Computed values

Zr3TaFe4 (space group P4/mmm) was studied in r2SCAN, where its shear modulus G equals 61.4 GPa, its modulus of elasticity in tension equals 162 GPa, its negative ratio of transverse to axial strain equals 0.32, its mass density equals 9.00 g/cc, its incompressibility K equals 152 GPa and its A^U equals 0.79.